Pb2CdO2I2 (C2/m)
functional: HSE
computed least direct gap: 3.23 eV

K<sub>2</sub>HfSe<sub>3</sub> (C2/m), (1 0 -1) surface
functional: r2SCAN+rVV10
ionization potential: 4.83 eV